wurtzite aluminum nitride, Pd at the Al position (Pd_{Al}), charge -1, spin 1, about Cs symmetry, nucleus: Al with 4 N at 1.81 to 1.90 Å, 3.16 Å from the atom with the most spin, mean of 2 alike / PBEsol on HSE06 geometries / ²⁷Al quadrupolar coupling constant -5.79 MHz / atomic spin population (Voronoi partitioning) 0.001 electrons
alpha-Al2O3 (R-3c), La on Al's site next to Zr on Al's site, charge -1, spin 1, about C1 symmetry, nucleus: Al with 6 O at 1.73 to 2.03 Å, 3.32 Å from the atom with the most spin / DD-PBE0 on HSE06 geometries / ²⁷Al quadrupolar coupling constant -11.3 MHz / atomic spin population (Voronoi partitioning) 0.005 electrons